Computed values

compound  space group  functional  result
gillespite II (BaFeSi₄O₁₀)  -  r2SCAN+U  energy gain ΔE of the spin-spiral (SS) state vs. the lowest collinear state 0.0 meV per magnetic atom; angle away from parallel or antiparallel alignment for the spiral's nearest rotating spins 0.00 °; twist rate of the spin spiral 0 ° per nm
FeMoF₆  R3̄, #148  r2SCAN+U  energy gain ΔE of the spin-spiral (SS) state vs. the lowest collinear state 0.0 meV per magnetic atom; fractional lowering of the spin-twist energy by competing exchange 15 %; angle away from parallel or antiparallel alignment for the spiral's nearest rotating spins 0.00 °; twist rate of the spin spiral 0 ° per nm
FePd2Au  P4/mmm  r2SCAN  energy gain ΔE of the spin-spiral (SS) state vs. the lowest collinear state 0.0 meV per magnetic atom; twist rate of the spin spiral 0 ° per nm; angle away from parallel or antiparallel alignment for the spiral's nearest rotating spins 0.00 °; fractional lowering of the spin-twist energy by competing exchange 50 %
manganese orthovanadate  Cmce, #64  r2SCAN+U  energy gain ΔE of the spin-spiral (SS) state vs. the lowest collinear state 0.0 meV per magnetic atom; twist rate of the spin spiral 0 ° per nm; angle away from parallel or antiparallel alignment for the spiral's nearest rotating spins 0.00 °
Sr₄RuO₆  R3̄c, #167  r2SCAN  energy gain ΔE of the spin-spiral (SS) state vs. the lowest collinear state 0.0 meV per magnetic atom; fractional lowering of the spin-twist energy by competing exchange 65 %; angle away from parallel or antiparallel alignment for the spiral's nearest rotating spins 0.00 °; twist rate of the spin spiral 0 ° per nm
ScTi2O5  Cc  r2SCAN+U  energy gain ΔE of the spin-spiral (SS) state vs. the lowest collinear state 0.0 meV per magnetic atom; fractional lowering of the spin-twist energy by competing exchange 0.00 %; angle away from parallel or antiparallel alignment for the spiral's nearest rotating spins 0.00 °; twist rate of the spin spiral 0 ° per nm
Cu₅FeRh₆O₁₃  P6̄m2, #187  r2SCAN+U  energy gain ΔE of the spin-spiral (SS) state vs. the lowest collinear state 19.7 meV per magnetic atom; twist rate of the spin spiral 769 ° per nm; spin-spiral wavelength λ 5 angstrom; angle away from parallel or antiparallel alignment for the spiral's nearest rotating spins 60 °
Rb₇Li₅Cd₃Mn₂Fe₂Se₁₄  Cm, #8  r2SCAN+rVV10  energy gain ΔE of the spin-spiral (SS) state vs. the lowest collinear state 3.1 meV per magnetic atom; twist rate of the spin spiral 367 ° per nm; spin-spiral wavelength λ 10 angstrom; angle away from parallel or antiparallel alignment for the spiral's nearest rotating spins 77 °
cobalt(II) oxide  P4₂/mnm, #136  r2SCAN+U  energy gain ΔE of the spin-spiral (SS) state vs. the lowest collinear state 0.0 meV per magnetic atom; twist rate of the spin spiral 0 ° per nm; angle away from parallel or antiparallel alignment for the spiral's nearest rotating spins 0.00 °; fractional lowering of the spin-twist energy by competing exchange 5 %
iron(III) fluoride  P2₁/m, #11  r2SCAN+U  energy gain ΔE of the spin-spiral (SS) state vs. the lowest collinear state 3.1 meV per magnetic atom; twist rate of the spin spiral 177 ° per nm; spin-spiral wavelength λ 20 angstrom; angle away from parallel or antiparallel alignment for the spiral's nearest rotating spins 70 °
TaWO₅  C2/c, #15  r2SCAN+U  energy gain ΔE of the spin-spiral (SS) state vs. the lowest collinear state 0.0 meV per magnetic atom; angle away from parallel or antiparallel alignment for the spiral's nearest rotating spins 0.00 °; twist rate of the spin spiral 0 ° per nm
Mn₃WO₆  R3̄, #148  r2SCAN+U  energy gain ΔE of the spin-spiral (SS) state vs. the lowest collinear state 0.8 meV per magnetic atom; twist rate of the spin spiral 163 ° per nm; spin-spiral wavelength λ 22 angstrom; angle away from parallel or antiparallel alignment for the spiral's nearest rotating spins 80 °
MnAlO₃  Pnma, #62  r2SCAN  energy gain ΔE of the spin-spiral (SS) state vs. the lowest collinear state 0.8 meV per magnetic atom; twist rate of the spin spiral 446 ° per nm; spin-spiral wavelength λ 8 angstrom; angle away from parallel or antiparallel alignment for the spiral's nearest rotating spins 70 °
CuMn3O4  C2/m  r2SCAN+U  energy gain ΔE of the spin-spiral (SS) state vs. the lowest collinear state 5.5 meV per magnetic atom; twist rate of the spin spiral 482 ° per nm; spin-spiral wavelength λ 7 angstrom; angle away from parallel or antiparallel alignment for the spiral's nearest rotating spins 35 °
ZnFeIn₂Ga₂O₇N  P3m1, #156  r2SCAN+U  energy gain ΔE of the spin-spiral (SS) state vs. the lowest collinear state 24.4 meV per magnetic atom; twist rate of the spin spiral 724 ° per nm; spin-spiral wavelength λ 5 angstrom; angle away from parallel or antiparallel alignment for the spiral's nearest rotating spins 60 °
vanadium(II) phosphate  Cmce, #64  r2SCAN+U  energy gain ΔE of the spin-spiral (SS) state vs. the lowest collinear state 4.9 meV per magnetic atom; twist rate of the spin spiral 273 ° per nm; spin-spiral wavelength λ 13 angstrom